compound & space group & system & method & remark & result \\
\hline
ordered NbSe0.25S2.75 & Pm & - & r²SCAN+D3(BJ) & - & calculated VBM–CBM gap 0.00 eV \\
cadmium diarsenide (CdAs2) & Pna2_1 & (010) surface plane, film thickness 8.5 Å & HISS & doubtful: it includes the strain energy of another functional's geometry & surface energy 0.85 J/m^2 \\
AlAs3In2(110) surface & Cmc2_1 & film thickness 4.1 Å & hybrid DFT (HSE06) & - & surface energy 0.46 J/m^2 \\
CSScY(11-20) surface & P6_3mc & film thickness 8.9 Å & DFT (r2SCAN) & - & surface energy 1.63 J/m^2 \\
C4Si3Ti & Cm & - & r²SCAN+D3(BJ)-ATM & - & directionally averaged hole effective mass (harmonic mean) 1.174 m₀ \\
HfS9SeSn4 & Cm & - & r²SCAN+D3(BJ)-ATM & - & calculated lowest direct bandgap 1.272 eV \\
AgF8GaNi2 & Cmmm & neutral vacant Ni site (Va_Ni), supercell of 24 atoms & DFT (r2SCAN) & - & maximum local spin moment 1.809 μB \\
CoZr4(010) surface & Ibam & film thickness 12.6 Å & DFT (r2SCAN) & - & surface energy 1.56 J/m^2 \\
Mo8TaW2 & C2/m & - & EAM (force field) & - & G_H 123.8 GPa; Hill-averaged Young's modulus 323.5 GPa; Poisson's ratio (Voigt–Reuss–Hill average) 0.307; longitudinal sound velocity v_l (polycrystalline) 5.963 km s⁻¹; transverse elastic wave velocity in the polycrystal 3.146 km s⁻¹; elastic Debye temperature θ_D 416.5 K \\
Co3NiO8 & R-3m & 2D sheet, 2 ML & hybrid DFT (HSE06) & - & total magnetic moment per atom 0.25 μB/atom \\
MgRh3Ti2 & P4/mmm & neutral vacant Ti site (Va_Ti), 24-atom supercell, referenced to the pure elements & hybrid DFT (HSE06) & doubtful: it includes the strain energy of another functional's geometry & formation energy E_f 2.41 eV \\
Si2C & I41/amd & (110) surface, 5.7 Å film & MACE-MPA-0 (machine-learned potential) & - & surface energy 2.02 J/m^2 \\
orthorhombic cadmium stannate & - & neutral Sn interstitial (Sn_i), 28-atom supercell, referenced to the pure elements & optB88-vdW & doubtful: it includes the strain energy of another functional's geometry & formation energy E_f 6.47 eV \\
O5TaV & Pmc2_1 & neutral vacant O site (Va_O) (site 5 of 5), supercell of 28 atoms & DFT-PBEsol & - & calculated widest band gap in the vicinity of the Fermi level 1.773 eV; calculated E_gap (HOMO-LUMO) 0.000 eV \\
Fe4Ir5V4 & I4/m & - & DFT-PBEsol & - & lowest zone-center optical phonon frequency (negative if imaginary) 86.73 1/cm \\
NiPt2Zn(100) surface & I4/mmm & film thickness 9.7 Å & TM & - & D(E) averaged from about 0.2 eV below to about 0.2 eV above E_F 0.814 states/eV per atom; spin polarisation near the Fermi level -52.87 %; maximum local spin moment 0.869 μB \\
AgIr2Mg3 & - & (110)-cut slab, ca. 11 Å thick, in the ordered crystal's own setting, outermost Ag sites occupied by Au & DFT (LDA) & - & D(E) averaged from about 0.2 eV below to about 0.2 eV above E_F 0.486 states/eV per atom \\
AuInNi2 & P4/mmm & Cu at the Au position (Cu_Au), 1 in every 8 substituted & rMS-RPBEl & - & ΔE_sub 0.35 eV \\
Al3Ba5Ga2Sn & P-6m2 & Cd at the Ga position (Cd_Ga), 1 in every 6 substituted & DFT-PBEsol & - & D(E) averaged from about 0.4 eV below to about 0.4 eV above E_F 0.495 states/eV per atom \\
BaC2F2O6Pb2 & R-3m & 2D sheet, 3 ML & DFT-PBEsol & - & IP 5.21 eV \\
thallium fluoride (TlF) & Pmmn & (010) surface plane, film thickness 4.4 Å & WC & - & IP 5.89 eV \\
HfSeTe & P2_1/m & 2D sheet, layer number N = 1 & rev-vdW-DF2 & - & cleaving energy 0.30 J/m^2 \\
AgCa2GaSe4 & I-42m & - & hybrid DFT (HSE06) & - & volume per atom 30.3 Å^3/atom \\
CaLa2Zn & P4/mmm & neutral La interstitial (La_i), supercell of 32 atoms & DFT (r2SCAN) & - & maximum change in position of a host atom 2.541 angstrom \\
Ca2Pd & P-62m & - & DFT-PBEsol & - & elastic stiffness coefficient c33 54.00 GPa; elastic stiffness coefficient c44 27.24 GPa; Poisson's ratio (Voigt–Reuss–Hill average) 0.314; longitudinal sound velocity v_l (polycrystalline) 4.053 km s⁻¹; transverse elastic wave velocity in the polycrystal 2.112 km s⁻¹; elastic Debye temperature θ_D 237.7 K \\
MnNaO4Rb2(010) surface & P2_1/m & film thickness 14.9 Å & CHGNet 0.3.0 (machine-learned potential) & - & surface energy 0.25 J/m^2 \\
CrPd2V5 & P-4m2 & - & rev-vdW-DF2 & doubtful & D(E) averaged from about 0.4 eV below to about 0.4 eV above E_F 1.349 states/eV per atom; spin polarisation near the Fermi level -3.51 %; maximum local spin moment 1.374 μB; formation energy referenced to the Pm-3n phases of V3Pd and Cr3Pd -2.338 meV per atom \\
Ag2Cu & P3m1 & Zn at the Ag position (Zn_Ag) (site 3 of 6), 1 in every 24 substituted & r²SCAN+SOC & - & ΔE_sub -0.15 eV \\
AsCd3I3 & Pm & Ge at the As position (Ge_As), 1 in every 4 substituted & r²SCAN+rVV10 & doubtful: it includes the strain energy of another functional's geometry & ΔE_sub 1.81 eV \\
Pb2Sn3HgS6 & P1 & neutral Hg-on-Pb antisite (site 2 of 2), 36-atom cell, from the pure elements & hybrid DFT (HSE06) & doubtful: it includes the strain energy of another functional's geometry & formation energy E_f 0.69 eV \\
chalcopyrite zinc germanium arsenide & I-42d & - & DFT-PBEsol & - & calculated E_gap (HOMO-LUMO) 0.149 eV \\
Ca3LaAl8 & R3m & neutral Ca vacancy (next to 12 Al, 1 Ca and 3 La), 48-atom cell & r²SCAN+SOC & - & D(E) averaged from about 0.4 eV below to about 0.4 eV above E_F 0.487 states/eV per atom \\